DFT results

* Cd3HgSeTe3 in P3m1: PBEsol+D3 formation energy -0.3 eV per atom
* Ag2CuZr in I-4m2: PET-OMAD-S (machine-learned potential) formation energy 0.0 eV per atom
* Sc2S2Te in R3m: r²SCAN+rVV10 formation energy -1.9 eV per atom
* PbCuY3S7 in P63: mBEEF (remark: doubtful: it includes the strain energy of another functional's geometry) formation energy -1.5 eV per atom
* palladium(IV) chloride (PdCl4) in I41md: DFT (r2SCAN) formation energy -0.4 eV per atom
* BiAlMg2O6 in R3: SevenNet-l3i5 (machine-learned potential) formation energy -2.1 eV per atom
* ZnSrBaAs2 in Cmc21: DFT (PBEsol) formation energy -1.0 eV per atom
* Bi3Ni4In4Sb in P-43m: DFT-LDA (remark: doubtful: it includes the strain energy of another functional's geometry) formation energy -0.1 eV per atom
* AlZnZr2 in Pmmm: MS-B86bl formation energy -0.4 eV per atom
* Zn3Ni2Sr in P6/mmm: DFT (r2SCAN) formation energy -0.2 eV per atom
* AuAgCu2 in I4/mmm: hybrid DFT (HSE06) (remark: doubtful: it includes the strain energy of another functional's geometry) formation energy 0.0 eV per atom
* TiHfS4 in C2/c: TPSS (remark: doubtful: it includes the strain energy of another functional's geometry) formation energy -1.5 eV per atom
* MnAl2 in P4/mmm: hybrid DFT (HSE06) (remark: doubtful) formation energy 0.0 eV per atom
* PtZr3Se8 in P-3m1: DFT-LDA (remark: doubtful: it includes the strain energy of another functional's geometry) formation energy -1.1 eV per atom
* rhombohedral LaAlO3 in R-3c: SCAN+rVV10 formation energy -3.8 eV per atom [measured: formation enthalpy = -1801.6 kJ/mol (perovskite, 298 K)]
* Pd3Zr2Mg in P4/mmm: DFT (PBEsol) formation energy -0.6 eV per atom